Crystal & Symmetry & Case & Functional & Remark & Theoretical Eg [eV] \\
\hline
rhombohedral Sc2SbPO6 & R3m & - & LAK & - & 3.70 \\
Sc3Cu & Cmcm & - & AM05 & - & 0.00 \\
half-Heusler TiPtGe & F-43m & +1.2% biaxial strain in the (110) plane & DFT-PBEsol & - & 0.77 \\
La3TiO4Cl5 & Pnma & -1% biaxial strain in the (100) plane & DD-r2SCANH+SOC & - & 5.95 \\
orthorhombic Ti2N2S & Cmc2_1 & +2% uniaxial strain along [001] & evGW0@PBEsol & doubtful: the step to a band edge, which was taken from another method's bands, may not hold here & 3.04 \\
trigonal ordered BiIn0.5Ga0.5CO & P3m1 & - & hybrid DFT (HSE06) & - & 1.32 \\
orthorhombic ordered Mg0.5Zn0.5Se & Pmc2_1 & - & revPBE0 & - & 3.71 \\
monoclinic Sn3Cd3Se5Te & C2/m & - & hybrid DFT (HSE06) & - & 0.00 \\